Computed values

vdW-DF-cx predicts that tetragonal CdSnO₂ in P4mm, No. 99 has a softest optical mode frequency at q = 0 (negative if unstable) of 112.9 1/cm.

r2SCAN+D3(BJ) predicts that HfZr3S8 in P-4m2 has a softest optical mode frequency at q = 0 (negative if unstable) of -74.05 1/cm.

DFT (PBEsol) gives cinnabar HgTe in P3121 (at 3 GPa) a softest optical mode frequency at q = 0 (negative if unstable) of 30.84 1/cm.

DFT (PBEsol) gives trigonal ordered In₀.₅Ga₀.₅N in P3m1, No. 156 a softest optical mode frequency at q = 0 (negative if unstable) of 64.85 1/cm.

DFT (PBE) gives AgCuHgI4 in P222 (+1.6% biaxial strain in the (100) plane) a softest optical mode frequency at q = 0 (negative if unstable) of 27.71 1/cm.

PW91 gives trigonal magnesium silicon nitride in P3m1, No. 156 (external pressure of 12 GPa) a softest optical mode frequency at q = 0 (negative if unstable) of 183.8 1/cm.

PET-OMat-S (machine-learned potential) predicts that FeTeSe in Pmn21 (+1.5% uniaxial strain along [010], other dimensions held) has a softest optical mode frequency at q = 0 (negative if unstable) of 113.8 1/cm.

DFT (PBEsol) predicts that cubic RuNiSi in F4̄3m, No. 216 has a softest optical mode frequency at q = 0 (negative if unstable) of 222.5 1/cm.

MACE-MPA-0 (machine-learned potential) predicts that NaKNb2O6 in R3 has a softest optical mode frequency at q = 0 (negative if unstable) of 27.77 1/cm.

PET-OMat-S (machine-learned potential) gives TlSbS2 in R-3m a softest optical mode frequency at q = 0 (negative if unstable) of 31.96 1/cm.

SevenNet-l3i5 (machine-learned potential) predicts that HfRh3 in Pm-3m has a softest optical mode frequency at q = 0 (negative if unstable) of 93.61 1/cm.

GFN1-xTB (tight binding) predicts that SnSi5 in Imm2 (-1% biaxial strain in the (001) plane) has a softest optical mode frequency at q = 0 (negative if unstable) of 71.36 1/cm.

PET-OMAD-S+D3(BJ) (machine-learned potential) gives α-PbO2 in Pbcn (-1% biaxial strain in the (100) plane) a softest optical mode frequency at q = 0 (negative if unstable) of 63.63 1/cm.

DFT (PBEsol) gives monoclinic silicon in C2/m, No. 12 (under uniaxial strain of +2.4% in the [100] direction) a softest optical mode frequency at q = 0 (negative if unstable) of 68.45 1/cm.

PET-OMat-S (machine-learned potential) predicts that hexagonal NiAgSn₂Al₂ in P6̄m2, No. 187 has a softest optical mode frequency at q = 0 (negative if unstable) of -122.1 1/cm.

PBE+D3(BJ) predicts that ZrCl4 in P2/c (+1.5% biaxial strain in the (010) plane) has a softest optical mode frequency at q = 0 (negative if unstable) of 38.94 1/cm, an average high-frequency dielectric constant of 3.310 and a static refractive index n(0) averaged over directions of 1.819.

SevenNet-0 (machine-learned potential) gives trigonal FeCo₄Ni in P3m1, No. 156 a softest optical mode frequency at q = 0 (negative if unstable) of 62.16 1/cm.

DFT (PBEsol) gives cubic thorium dodecaboride in Fm3̄m, No. 225 a softest optical mode frequency at q = 0 (negative if unstable) of 252.5 1/cm.

DFT (PBEsol) gives cubic KCdI₃ in Pm3̄m, No. 221 (external pressure of 4 GPa) a softest optical mode frequency at q = 0 (negative if unstable) of -30.32 1/cm.

DFT (PBE) predicts that monoclinic ordered Ge₀.₂₅Si₀.₇₅ in P2/m, No. 10 has a softest optical mode frequency at q = 0 (negative if unstable) of 76.29 1/cm.

PET-OMAD-S (machine-learned potential) predicts that tetragonal Na₂SnPbI₆ in P4/mmm, No. 123 (external pressure of 3 GPa) has a softest optical mode frequency at q = 0 (negative if unstable) of -74.68 1/cm.

r2SCAN meta-GGA gives orthorhombic ordered TaSi₀.₅Ge₀.₅ in Pmm2, No. 25 (uniaxial strain ∥ [010]: +1.5%, transverse dimensions constant) a softest optical mode frequency at q = 0 (negative if unstable) of 125.8 1/cm.

DFT (PBEsol) gives ZrSiC2 in P63mc a softest optical mode frequency at q = 0 (negative if unstable) of 42.08 1/cm.

SevenNet-0 (machine-learned potential) predicts that tetragonal Sr₂HfNbO₆ in P4/mmm, No. 123 has a softest optical mode frequency at q = 0 (negative if unstable) of 43.46 1/cm.

DFT (PBEsol) gives hexagonal ScAu₂ in P6/mmm, No. 191 (external pressure of 3 GPa) a softest optical mode frequency at q = 0 (negative if unstable) of 36.05 1/cm.

PBE+SOC predicts that cubic Cs₂InYBr₆ in Fm3̄m, No. 225 has a softest optical mode frequency at q = 0 (negative if unstable) of -28.61 1/cm.

MACE-MPA-0 (machine-learned potential) predicts that tetragonal AgCuIn in I4mm, No. 107 has a softest optical mode frequency at q = 0 (negative if unstable) of 100.7 1/cm.

DFT-LDA gives tetragonal ordered Hf₀.₅Zr₀.₅O₂ in P4̄m2, No. 115 ((001) biaxial strain, ε = -0.75%) a softest optical mode frequency at q = 0 (negative if unstable) of 126.4 1/cm.

SevenNet-l3i5 (machine-learned potential) gives full-Heusler FeNi₂Si a softest optical mode frequency at q = 0 (negative if unstable) of 138.2 1/cm.

DFT (PBE) gives monoclinic La₄O₄SSe in P2/m, No. 10 a softest optical mode frequency at q = 0 (negative if unstable) of 88.26 1/cm.

DFT-LDA predicts that tetragonal SnCuO₂ in P4mm, No. 99 has a softest optical mode frequency at q = 0 (negative if unstable) of 152.1 1/cm.

PET-OMAD-S (machine-learned potential) predicts that ε-iron monosilicide (external pressure of 8 GPa) has a softest optical mode frequency at q = 0 (negative if unstable) of 207.8 1/cm.